DFT results

HSE gives CaCo2P2 (#154) (remark: doubtful: the k-points may have missed a band edge, or a crossing of bands) a calculated largest energy gap near the Fermi level of 0.775 eV and a calculated E_LUMO − E_HOMO of 0.775 eV.
GGA-PBEsol predicts that CsRbPuO2Br4 (#8) (remark: doubtful: the cell and its end members may not have kept one structure) has a formation energy referenced to the C2/m phases of Cs2PuO2Br4 and Rb2PuO2Br4 of 2.886 meV/atom.
rMS-RPBEl predicts that substitutional Mg on the In site (MgIn) (next to 1 As and 3 Sb) in ordered In0.6Ga0.4As0.2Sb0.8 (#1) (on 1 of 9 sublattice sites) has a calculated E_LUMO − E_HOMO of 0.000 eV.
HSE predicts that Mg4PdZn2 (#166) has a calculated E_gap of 0.00 eV.
r²SCAN gives the (111) surface of Sc6Al2O (Fm-3m) (20.2 Å film) an electronic DOS in a window of about ±0.2 eV centered on the Fermi energy of 1.088 states/eV per atom.
HSE predicts that xenotime-type scandium arsenate has a calculated E_gap of 5.97 eV.
HISS gives the Nb3W2Mo2 (10-11) surface (#166) (7.7-Å-thick slab) an electronic DOS in a window of about ±0.2 eV centered on the Fermi energy of 0.687 states/eV per atom.
GGA-PBEsol predicts that a neutral O vacancy (next to 1 Cd, 1 Mg and 2 Sn) in Mg3CdSn2O8 (C2/m) (28-atom cell, from the pure elements) has a defect formation energy of 4.32 eV.